O-vacancy defect near the interface of an amorphous Al2O3 film on amorphous SiO2 (at a depth of 0.6 Å in amorphous Al2O3 from interface 1) was studied in r²SCAN (remark: one site in one model; a lower structure may be missing; the same calculation in HSE06 missed its lab check), where its (+2/0) charge transition level above the VBM of amorphous Al2O3 equals 1.78 eV.